Calculated properties

Calculations on gaseous SF5Cl (name: chloropentafluorosulfur) with r²SCAN-D4//ωB97X-D3(BJ) (remark: this method's mean absolute error is over its lab check's limit) yield an adiabatic electron affinity (EA_a) of 2.89 eV. With PBE0-D3(BJ), we obtain for gaseous SnMe2(NMe2)2 a Sn-L bond length (L bound through C) of 2.133 angstrom, a Sn-L bond length (L bound through N) of 2.043 angstrom, a central Sn atomic charge from intrinsic atomic orbitals of 1.34 e and a q_Bader(Sn), central atom of 1.88 e.